DFT results

r²SCAN gives TaNb4C4 (I4/m) a shear elastic modulus of 167 GPa and a Young's modulus of 413 GPa.

r²SCAN gives Cu6NbTaTe8 (P-4m2) a bulk elastic modulus of 34 GPa.